NiAs-type chromium(II) selenide, shear strain of +5.4% between the [1$\bar{1}$00] and [0001] directions by PBEsol (remark: not the ground state) => magnetic moment per atom 1.9 Bohr magnetons per atom
LuScMn$_2$O$_6$ [P$\bar{3}$m1] by PBEsol => magnetic moment per atom 0.8 Bohr magnetons per atom
Co$_3$Ni$_4$Cu$_3$ [P3m1], -2% (0001) biaxial strain by r²SCAN => magnetic moment per atom 0.8 Bohr magnetons per atom
NaFeO2 [R-3m], +0.8% uniaxial strain along [0001] by LDA => magnetic moment per atom 0.2 Bohr magnetons per atom
RuCo$_5$Ni$_2$Al$_{18}$ [Cm] by PBE => magnetic moment per atom 0.0 Bohr magnetons per atom
CoNi2Cu3 [Cm] by vdW-DF-C09 => magnetic moment per atom 0.4 Bohr magnetons per atom
NiCrS$_2$Br$_2$, 2D sheet by PBEsol => magnetic moment per atom 0.5 Bohr magnetons per atom
RuCo$_6$Ni [Pm], ε_[001] = -2.25%, uniaxial by PBEsol => magnetic moment per atom 1.2 Bohr magnetons per atom
Fe2IrPt3Ni2 [Pmmm] by rVV10 => magnetic moment per atom 1.2 Bohr magnetons per atom
FeCo2Pd [P4mm], +2.4% biaxial strain in the (110) plane by PW91 => magnetic moment per atom 1.7 Bohr magnetons per atom
vanadyl molybdate, 2D sheet, uniaxial strain of +2% in the sheet plane, transverse to the shortest primitive vector by HSE03 (remark: doubtful) => magnetic moment per atom 0.1 Bohr magnetons per atom
NiAs-type manganese selenide, +1% [1$\bar{1}$00] uniaxial strain, lateral dimensions fixed by PBE => magnetic moment per atom 0.0 Bohr magnetons per atom
lanthanum gadolinium oxide [P3m1], -1% (0001) biaxial strain by PBE => magnetic moment per atom 1.4 Bohr magnetons per atom
CdMnTe$_2$ [P3m1], at 1.5 gigapascals by PBE => magnetic moment per atom 1.2 Bohr magnetons per atom
antiperovskite Gd$_3$AlC, +1% (001) biaxial strain by LDA => magnetic moment per atom 4.3 Bohr magnetons per atom
LiMn3Fe2O8 [R3m], at 3 GPa by r²SCAN => magnetic moment per atom 1.0 Bohr magnetons per atom
CdNiO$_2$ [Fd$\bar{3}$m] by PW91 => magnetic moment per atom 0.5 Bohr magnetons per atom
CrGaO$_3$ [R32], +2.25% (0001) biaxial strain by PBEsol => magnetic moment per atom 0.0 Bohr magnetons per atom
NbCo$_2$Pt [P4/mmm], ε_[110] = -2%, uniaxial by PBEsol => magnetic moment per atom 0.2 Bohr magnetons per atom
TaCo$_2$Al [P4/mmm] by PBE => magnetic moment per atom 0.5 Bohr magnetons per atom [measured: TaCo2Al (L2_1, Fm-3m): saturation moment per atom = 0.375 μB]
ScTi2FeO6 [R3] by PBEsol => magnetic moment per atom 0.3 Bohr magnetons per atom
H2PbFe2As2O10 [C2/m], -3% biaxial strain in the (100) plane by PBE => magnetic moment per atom 0.5 Bohr magnetons per atom
GdYP$_2$ [R$\bar{3}$m] by PBEsol+U => magnetic moment per atom 1.8 Bohr magnetons per atom
Be$_3$MnAu$_3$Cd [R3] by PBEsol => magnetic moment per atom 0.0 Bohr magnetons per atom
BiRuLa$_2$O$_6$ [R3], at 7.5 gigapascals by PBE => magnetic moment per atom 0.1 Bohr magnetons per atom
Re$_2$O$_4$Cl$_5$ [P1], +0.75% (001) biaxial strain by r²SCAN => magnetic moment per atom 0.1 Bohr magnetons per atom
Mg$_4$MnO$_5$ [R$\bar{3}$m], ε_[0001] = +1.6%, uniaxial by PBEsol+U => magnetic moment per atom 0.5 Bohr magnetons per atom
Co$_3$Fe [C2/m] by PBEsol => magnetic moment per atom 1.8 Bohr magnetons per atom
Na$_4$FeO$_3$ [Cc], ε_[001] = +1%, uniaxial by PBEsol => magnetic moment per atom 0.5 Bohr magnetons per atom
CrOsHgZn [P4mm], at 8 GPa by PBE => magnetic moment per atom 0.8 Bohr magnetons per atom
LiRu$_4$Co$_3$O$_{12}$ [Im$\bar{3}$] by PBE+U => magnetic moment per atom 0.0 Bohr magnetons per atom
CoCu$_3$ [C2/m] by r²SCAN => magnetic moment per atom 0.5 Bohr magnetons per atom